First-principles data

When Sc₈AsP₃Te₄ [R3̄m, #166] is calculated with r²SCAN, the unscreened Drude plasma frequency ħω_p is 3.50 eV, the smallest principal Drude plasma energy ħω_p is 2.14 eV, the lowest plasmon excitation energy is 17.18 eV, the percentage of solar radiation absorbed by an opaque slab is 61 %, the light transmittance τv of a 10 nm layer is 44 % and the bandwidth of hyperbolic dispersion is 0.39 eV. We ran r²SCAN on Pd₅ZnAs [P4/mmm, #123] and found that its unscreened Drude plasma frequency ħω_p is 4.92 eV, its smallest principal Drude plasma energy ħω_p is 4.65 eV, its localized surface plasmon resonance quality factor −ε1/ε2 at 633 nm is 0.21, its percentage of solar radiation absorbed by an opaque slab is 38 %, its light transmittance τv of a 10 nm layer is 20 % and its bandwidth of hyperbolic dispersion is 0.00 eV. We ran r²SCAN on Rh₅B₄ [P6₃/mmc, #194] and found that its unscreened Drude plasma frequency ħω_p is 3.73 eV, its smallest principal Drude plasma energy ħω_p is 3.65 eV, its lowest plasmon excitation energy is 10.53 eV, its percentage of solar radiation absorbed by an opaque slab is 49 %, its light transmittance τv of a 10 nm layer is 29 % and its bandwidth of hyperbolic dispersion is 0.00 eV. When La₄Ir₂Ag₅ [P2/m, #10] is calculated with r²SCAN, the unscreened Drude plasma frequency ħω_p is 2.50 eV, the smallest principal Drude plasma energy ħω_p is 2.11 eV, the lowest plasmon excitation energy is 11.18 eV, the localized surface plasmon resonance quality factor −ε1/ε2 at 633 nm is 0.23, the percentage of solar radiation absorbed by an opaque slab is 43 % and the light transmittance τv of a 10 nm layer is 30 %. We ran r²SCAN on Fe2MnAl [F-43m] and found that its unscreened Drude plasma frequency ħω_p is 5.50 eV, its lowest plasmon excitation energy is 16.46 eV, its localized surface plasmon resonance quality factor −ε1/ε2 at 633 nm is 0.04, its percentage of solar radiation absorbed by an opaque slab is 41 %, its light transmittance τv of a 10 nm layer is 29 % and its average imaginary part of the interband relative permittivity (800–2500 nm) is 25. We ran r²SCAN on V₂RuSi [Ama2, #40] and found that its unscreened Drude plasma frequency ħω_p is 4.46 eV, its lowest plasmon excitation energy is 21.51 eV, its percentage of solar radiation absorbed by an opaque slab is 38 %, its light transmittance τv of a 10 nm layer is 14 %, its bandwidth of hyperbolic dispersion is 0.00 eV and its average imaginary part of the interband relative permittivity (800–2500 nm) is 43. We ran r²SCAN on Ba₃InSb₂O₉ [P3̄m1, #164] and found that its unscreened Drude plasma frequency ħω_p is 2.86 eV, its smallest principal Drude plasma energy ħω_p is 1.73 eV, its lowest plasmon excitation energy is 1.56 eV, its onset of interband transitions is 4.83 eV, its transparency window width above the plasmon energy is 3.27 eV and its percentage of solar radiation absorbed by an opaque slab is 68 %. We ran r²SCAN on Rh6Zn5B [Immm] and found that its unscreened Drude plasma frequency ħω_p is 5.60 eV, its smallest principal Drude plasma energy ħω_p is 5.19 eV, its lowest plasmon excitation energy is 16.99 eV, its percentage of solar radiation absorbed by an opaque slab is 38 %, its light transmittance τv of a 10 nm layer is 27 % and its bandwidth of hyperbolic dispersion is 0.00 eV. When Au₂CuSi [Imm2, #44] is calculated with r²SCAN, the unscreened Drude plasma frequency ħω_p is 5.25 eV, the smallest principal Drude plasma energy ħω_p is 4.42 eV, the localized surface plasmon resonance quality factor −ε1/ε2 at 633 nm is 0.14, the percentage of solar radiation absorbed by an opaque slab is 35 %, the light transmittance τv of a 10 nm layer is 20 % and the bandwidth of hyperbolic dispersion is 0.00 eV. We ran r²SCAN on Sc₂RuInC [P4/mmm, #123] and found that its unscreened Drude plasma frequency ħω_p is 4.53 eV, its smallest principal Drude plasma energy ħω_p is 4.28 eV, its lowest plasmon excitation energy is 15.26 eV, its localized surface plasmon resonance quality factor −ε1/ε2 at 633 nm is 0.02, its percentage of solar radiation absorbed by an opaque slab is 48 % and its light transmittance τv of a 10 nm layer is 30 %. We ran r²SCAN on Sc2SiSe [R-3m] and found that its unscreened Drude plasma frequency ħω_p is 2.65 eV, its smallest principal Drude plasma energy ħω_p is 2.34 eV, its lowest plasmon excitation energy is 17.34 eV, its percentage of solar radiation absorbed by an opaque slab is 55 %, its light transmittance τv of a 10 nm layer is 37 % and its bandwidth of hyperbolic dispersion is 0.00 eV. When CaPd2B [P6222] is calculated with r²SCAN, the unscreened Drude plasma frequency ħω_p is 3.34 eV, the smallest principal Drude plasma energy ħω_p is 2.96 eV, the lowest plasmon excitation energy is 10.92 eV, the localized surface plasmon resonance quality factor −ε1/ε2 at 633 nm is 0.45, the percentage of solar radiation absorbed by an opaque slab is 42 % and the light transmittance τv of a 10 nm layer is 38 %. We ran r2SCAN+rVV10 on Y₂As [Pnma, #62] and found that its unscreened Drude plasma frequency ħω_p is 2.24 eV, its lowest plasmon excitation energy is 14.90 eV, its percentage of solar radiation absorbed by an opaque slab is 55 %, its light transmittance τv of a 10 nm layer is 43 %, its bandwidth of hyperbolic dispersion is 0.00 eV and its average imaginary part of the interband relative permittivity (800–2500 nm) is 23. When Mg2Ga9Al [P4/mmm] is calculated with r²SCAN, the unscreened Drude plasma frequency ħω_p is 9.43 eV, the smallest principal Drude plasma energy ħω_p is 8.69 eV, the lowest plasmon excitation energy is 13.83 eV, the localized surface plasmon resonance quality factor −ε1/ε2 at 633 nm is 2.6, the percentage of solar radiation absorbed by an opaque slab is 9 % and the light transmittance τv of a 10 nm layer is 9 %. We ran r²SCAN on YAgGa₃ [I4mm, #107] and found that its unscreened Drude plasma frequency ħω_p is 4.14 eV, its smallest principal Drude plasma energy ħω_p is 2.38 eV, its lowest plasmon excitation energy is 13.62 eV, its localized surface plasmon resonance quality factor −ε1/ε2 at 633 nm is 0.06, its percentage of solar radiation absorbed by an opaque slab is 39 % and its light transmittance τv of a 10 nm layer is 15 %. We ran r²SCAN on LiRhZnSn [F-43m] and found that its unscreened Drude plasma frequency ħω_p is 7.26 eV, its lowest plasmon excitation energy is 12.86 eV, its localized surface plasmon resonance quality factor −ε1/ε2 at 633 nm is 0.08, its percentage of solar radiation absorbed by an opaque slab is 33 %, its light transmittance τv of a 10 nm layer is 43 % and its average imaginary part of the interband relative permittivity (800–2500 nm) is 10. When SrRhPdGa₂ [I4̄m2, #119] is calculated with r²SCAN, the unscreened Drude plasma frequency ħω_p is 4.49 eV, the smallest principal Drude plasma energy ħω_p is 3.96 eV, the lowest plasmon excitation energy is 12.28 eV, the localized surface plasmon resonance quality factor −ε1/ε2 at 633 nm is 0.44, the percentage of solar radiation absorbed by an opaque slab is 39 % and the light transmittance τv of a 10 nm layer is 31 %. We ran r²SCAN on In3Ga4Sn4 [Amm2] and found that its unscreened Drude plasma frequency ħω_p is 6.47 eV, its smallest principal Drude plasma energy ħω_p is 5.57 eV, its lowest plasmon excitation energy is 12.64 eV, its localized surface plasmon resonance quality factor −ε1/ε2 at 633 nm is 1.9, its percentage of solar radiation absorbed by an opaque slab is 12 % and its light transmittance τv of a 10 nm layer is 11 %. We ran r²SCAN on Sc₂HfPt₃ [Immm, #71] and found that its unscreened Drude plasma frequency ħω_p is 3.94 eV, its smallest principal Drude plasma energy ħω_p is 2.33 eV, its lowest plasmon excitation energy is 12.44 eV, its percentage of solar radiation absorbed by an opaque slab is 44 %, its light transmittance τv of a 10 nm layer is 25 % and its bandwidth of hyperbolic dispersion is 0.00 eV. When Sc5As4Te [Immm] is calculated with r²SCAN, the unscreened Drude plasma frequency ħω_p is 3.08 eV, the smallest principal Drude plasma energy ħω_p is 2.47 eV, the lowest plasmon excitation energy is 0.84 eV, the transparency window width above the plasmon energy is 0.00 eV, the percentage of solar radiation absorbed by an opaque slab is 60 % and the light transmittance τv of a 10 nm layer is 34 %. When CaAgZn₄ [F4̄3m, #216] is calculated with r²SCAN, the unscreened Drude plasma frequency ħω_p is 4.76 eV, the lowest plasmon excitation energy is 11.50 eV, the localized surface plasmon resonance quality factor −ε1/ε2 at 633 nm is 0.57, the percentage of solar radiation absorbed by an opaque slab is 30 %, the light transmittance τv of a 10 nm layer is 18 % and the average imaginary part of the interband relative permittivity (800–2500 nm) is 52. We ran r2SCAN+rVV10 on Sr2PdPt3Bi4 [P-4m2] and found that its unscreened Drude plasma frequency ħω_p is 3.77 eV, its smallest principal Drude plasma energy ħω_p is 2.44 eV, its lowest plasmon excitation energy is 11.12 eV, its localized surface plasmon resonance quality factor −ε1/ε2 at 633 nm is 0.24, its percentage of solar radiation absorbed by an opaque slab is 44 % and its light transmittance τv of a 10 nm layer is 40 %. When Sc₄RhZn₃ [P4/mmm, #123] is calculated with r²SCAN, the unscreened Drude plasma frequency ħω_p is 4.71 eV, the smallest principal Drude plasma energy ħω_p is 4.34 eV, the lowest plasmon excitation energy is 13.14 eV, the localized surface plasmon resonance quality factor −ε1/ε2 at 633 nm is 0.11, the percentage of solar radiation absorbed by an opaque slab is 47 % and the light transmittance τv of a 10 nm layer is 34 %. When YRuPd₂Ga₄ [R3̄m, #166] is calculated with r²SCAN, the unscreened Drude plasma frequency ħω_p is 4.22 eV, the smallest principal Drude plasma energy ħω_p is 2.37 eV, the lowest plasmon excitation energy is 14.92 eV, the percentage of solar radiation absorbed by an opaque slab is 46 %, the light transmittance τv of a 10 nm layer is 28 % and the bandwidth of hyperbolic dispersion is 0.00 eV. When HfTiBi4 [I422] is calculated with r2SCAN+rVV10, the unscreened Drude plasma frequency ħω_p is 2.39 eV, the smallest principal Drude plasma energy ħω_p is 2.03 eV, the lowest plasmon excitation energy is 16.94 eV, the percentage of solar radiation absorbed by an opaque slab is 41 %, the light transmittance τv of a 10 nm layer is 14 % and the bandwidth of hyperbolic dispersion is 0.00 eV. We ran r²SCAN on C36 ThMg₂ [P6₃/mmc, #194] and found that its unscreened Drude plasma frequency ħω_p is 2.39 eV, its smallest principal Drude plasma energy ħω_p is 2.29 eV, its lowest plasmon excitation energy is 11.95 eV, its localized surface plasmon resonance quality factor −ε1/ε2 at 633 nm is 0.78, its percentage of solar radiation absorbed by an opaque slab is 27 % and its light transmittance τv of a 10 nm layer is 19 %. When B2 YMg [Pm-3m] is calculated with r²SCAN, the unscreened Drude plasma frequency ħω_p is 4.11 eV, the lowest plasmon excitation energy is 4.44 eV, the transparency window width above the plasmon energy is 0.00 eV, the localized surface plasmon resonance quality factor −ε1/ε2 at 633 nm is 0.12, the percentage of solar radiation absorbed by an opaque slab is 45 % and the light transmittance τv of a 10 nm layer is 29 %. When Hf₃GeB [Cmcm, #63] is calculated with r²SCAN, the unscreened Drude plasma frequency ħω_p is 3.36 eV, the smallest principal Drude plasma energy ħω_p is 2.64 eV, the lowest plasmon excitation energy is 18.35 eV, the percentage of solar radiation absorbed by an opaque slab is 49 %, the light transmittance τv of a 10 nm layer is 29 % and the bandwidth of hyperbolic dispersion is 0.00 eV. We ran r²SCAN on Ca₂C₂At [C2/c, #15] and found that its unscreened Drude plasma frequency ħω_p is 2.17 eV, its smallest principal Drude plasma energy ħω_p is 1.53 eV, its lowest plasmon excitation energy is 1.81 eV, its transparency window width above the plasmon energy is 0.17 eV, its percentage of solar radiation absorbed by an opaque slab is 76 % and its light transmittance τv of a 10 nm layer is 80 %. When Cu₄Ag [P4/nmm, #129] is calculated with r²SCAN, the unscreened Drude plasma frequency ħω_p is 8.69 eV, the smallest principal Drude plasma energy ħω_p is 8.13 eV, the localized surface plasmon resonance quality factor −ε1/ε2 at 633 nm is 1.7, the percentage of solar radiation absorbed by an opaque slab is 18 %, the light transmittance τv of a 10 nm layer is 41 % and the bandwidth of hyperbolic dispersion is 0.00 eV. When CaScAgIn [F4̄3m, #216] is calculated with r²SCAN, the unscreened Drude plasma frequency ħω_p is 4.38 eV, the lowest plasmon excitation energy is 11.53 eV, the localized surface plasmon resonance quality factor −ε1/ε2 at 633 nm is 0.08, the percentage of solar radiation absorbed by an opaque slab is 46 %, the light transmittance τv of a 10 nm layer is 39 % and the average imaginary part of the interband relative permittivity (800–2500 nm) is 21. We ran r²SCAN on LaYNi2Ga2 [P-3m1] and found that its unscreened Drude plasma frequency ħω_p is 4.18 eV, its smallest principal Drude plasma energy ħω_p is 3.33 eV, its lowest plasmon excitation energy is 13.50 eV, its localized surface plasmon resonance quality factor −ε1/ε2 at 633 nm is 0.45, its percentage of solar radiation absorbed by an opaque slab is 39 % and its light transmittance τv of a 10 nm layer is 36 %.